Calculated properties

| Crystal | Space group | Functional | Result |
|---|---|---|---|
| ScNi4Al8 | I4/mmm | r2SCAN | C11 297 GPa; C12 70.4 GPa; C13 60.7 GPa; C33 278 GPa; C44 75.6 GPa; C66 96.6 GPa |
| InPSe3S | P1, #1 | r²SCAN+rVV10 | C45 -0.8 GPa; C46 0.1 GPa; C56 1.6 GPa |